{"compound": "SF6", "space_group": "#12", "method": "r2SCAN+rVV10", "electron DOS mass mde [m₀]": 1.2, "Nc at 300 K [cm⁻³]": 3.3e+19, "energy difference between the first and second conduction bands [eV]": 0.65, "effective hole mass [m₀]": 25, "DOS effective mass m*_DOS (holes) [m₀]": 24, "300 K effective density of valence-band states NV [cm⁻³]": 2.9e+21}
{"compound": "CsTlThCl6", "space_group": "P-31c", "method": "r2SCAN+rVV10", "electron DOS mass mde [m₀]": 1.4, "Nc at 300 K [cm⁻³]": 4e+19, "energy difference between the first and second conduction bands [eV]": 0.45, "effective hole mass [m₀]": 2.4, "DOS effective mass m*_DOS (holes) [m₀]": 2.0, "300 K effective density of valence-band states NV [cm⁻³]": 7.2e+19}
{"compound": "Ga2Al2Sb2O9", "space_group": "#55", "method": "r2SCAN shifted to the HSE06 gap", "n (E ∥ a, λ = 589 nm)": 1.98, "nb(589 nm)": 2.01, "refractive index for 589 nm light polarised parallel to the c-axis": 1.99}
{"compound": "SrRuZnGa2", "space_group": "#123", "method": "r²SCAN", "Ru 4d PDOS per atom integrated over occupied states": 7.7, "centre of gravity of the occupied Ru 4d states with respect to the Fermi energy [eV]": -2.87, "Zn 3d PDOS per atom integrated over occupied states": 10, "centre of gravity of the occupied Zn 3d states with respect to the Fermi energy [eV]": -7.39, "Ga 4s PDOS per atom integrated over occupied states": 1.4, "centre of gravity of the occupied Ga 4s states with respect to the Fermi energy [eV]": -6.59}
{"compound": "Y2ZnGe2", "space_group": "#12", "method": "r²SCAN", "stiffness matrix element C46 [GPa]": -8.4}
{"compound": "BaAcMnN4", "space_group": "P21/m", "method": "r²SCAN", "theoretical SOC-corrected minimum direct gap [eV]": 1.51}
{"compound": "K2Cu2PaTe4", "space_group": "C2/m", "method": "HSE", "theoretical minimum vertical gap between the valence and conduction bands [eV]": 1.05}
{"compound": "C16H18N2Zn", "space_group": "#2", "method": "r2SCAN+rVV10", "CBM effective mass [m₀]": 12.00}
{"compound": "La2Ag5Al3", "space_group": "#115", "method": "r²SCAN", "Al 3p PDOS per atom integrated over occupied states": 2.3, "centre of gravity of the occupied Al 3p states with respect to the Fermi energy [eV]": -2.75}
{"compound": "VPd6Zn", "space_group": "#123", "method": "r²SCAN", "ΔHf [eV per atom]": -0.34}
{"compound": "Tl3U2NpS6", "space_group": "#12", "method": "HSE", "theoretical minimum vertical gap between the valence and conduction bands [eV]": 0.81}
{"compound": "Tl2MnGeSe4", "space_group": "#121", "method": "r2SCAN+rVV10 shifted to the HSE06 gap", "refractive index for 589 nm light polarised normal to the c axis": 3.46, "refractive index for 589 nm light polarised parallel to the c-axis": 3.61}